Computed values

crystal	symmetry	functional	calculated Eg [eV]	observed
dimorphite (As4S3)	Pnma	DD-r2SCANH with spin-orbit coupling	3.24	-
SrGeO4H2	I-42d	HSE06 hybrid DFT	6.17	-
La2 O2 Se1	P-3m1	HSE06 hybrid DFT	3.38	-
In1 S1	P63/mmc	HSE06 hybrid DFT	1.63	In1 S1 (orthorhombic, Pnnm): band gap 2.07 eV (4.2 K)
B2 Ca1 Hf1 O6	R-3	HSE06 hybrid DFT	6.97	-
Cu2MgSiSeS3	Pmn21	HSE06 hybrid DFT	2.72	-
anti-K2NiF4-type Ca4Bi2O	-	G0W0 with spin-orbit coupling	1.48	-
Cu2ZnSiTeS3	Cm	HSE06 hybrid DFT	1.85	-